* HfVSe2Te2, sheet: rVV10 (remark: doubtful) electron work function 4.86 eV
* AlVSe$_4$, ultrathin sheet, strained -0.75% along both in-plane axes: r2SCAN electron work function 5.56 eV